formula & symmetry & case & functional & result \\
\hline
ScTaRuIn & P4mm & on the lattice of ScZrRuIn & r²SCAN & mean nearest-neighbour (NN) spacing 2.832 angstrom; mean Ta-site bond distance (CN = 13) 3.010 angstrom \\
ZrSiTe & - & sheet, +1% uniaxial strain along a shortest lattice vector & r²SCAN & mean nearest-neighbour (NN) spacing 2.792 angstrom; vertical distance between the top and bottom atoms 7.054 angstrom; minimum first-shell distance around Si 2.607 angstrom; longest Si bond length in the first coordination shell 2.824 angstrom; resulting in-plane strain in the transverse direction -0.149 % \\
gallium iron oxide & P63/mmc & moments alternating up-down-up-down & GGA-PBEsol & mean nearest-neighbour (NN) spacing 1.950 angstrom \\
Mg2PbSe4Sn & P2/m & using the Mg2PbSnS4 cell parameters & HSE & mean nearest-neighbour (NN) spacing 2.718 angstrom; mean Se-site bond distance (CN = 6) 2.789 angstrom \\